{"formula": "Hf₃Pd₁₂Zn", "sg": "P4/mmm, tetragonal", "xc": "DFT-r2SCAN", "permittivity at 633 nm (ε1)": 27, "permittivity at 633 nm (ε2)": 31}
{"formula": "Pd7CuAg4", "sg": "P-3m1", "xc": "DFT-r2SCAN", "absorption of a small sphere in water (400 to 700 nm) [μm²/μm³]": 20, "absorption of a small sphere in water (700 to 1350 nm) [μm²/μm³]": 4.6}
{"formula": "Fr₂Cd₂Te₂S", "sg": "C2/m, monoclinic", "xc": "r2SCAN+rVV10", "mean Bader basin volume (Fr) [Å³]": 44.4, "mean Bader basin volume (Cd) [Å³]": 22.6, "mean Bader basin volume (Te) [Å³]": 48.7, "mean Bader basin volume (S) [Å³]": 33.1}
{"formula": "CaLaFe2O6", "sg": "Pmn21", "xc": "r2SCAN+U", "plasma frequency [eV]": 2.51, "rms Fermi velocity [×10⁵ m/s]": 4.78, "resistivity times mean free path [×10⁻¹⁶ Ω m²]": 39.0, "lowest plasma frequency [eV]": 2.44, "highest plasma frequency [eV]": 2.60, "resistivity times mean free path along best axis [×10⁻¹⁶ Ω m²]": 36.7}